First-principles data

compound & symmetry & system & functional & remark & ⁹¹Zr isotropic hyperfine coupling constant [MHz] \\
\hline
monoclinic ZrO$_{2}$ & - & F–F defect pair (F$_\text{O}$–F$_\text{i}$), charge -1, spin 1/2, on the O site with 3 Zr at a mean 2.09 Å, about C1 symmetry, nucleus: Zr with 7 O at 2.05 to 2.21 Å, 4.08 Å from the atom with the most spin & PBEsol on HSE06 geometries & hardly checked against measurements for such a metal; much of the isotropic part may be the PAW potential's error; the isotropic part is numerically unsure by about 3 MHz; the orbital term is left out, and may be large; the isotropic part lacks core polarization & -4.76 \\
HfZrO$_{4}$ & Pc & F–Sc defect pair (FO–ScHf), polar orthorhombic phase, Hf and Zr in alternate (001) planes, charge +1, spin 1/2, on the O site with 2 Hf and 1 Zr at a mean 2.11 Å, about C1 symmetry, nucleus: Zr with 7 O at 2.09 to 2.24 Å, 2.16 Å from the atom with the most spin & r2SCAN on HSE06 geometries & a lower, rearranged state exists; the isotropic part is numerically unsure by about 3 MHz; the isotropic part lacks core polarization; in a test radical the isotropic part was over 25% off the all-electron value & 11.2 \\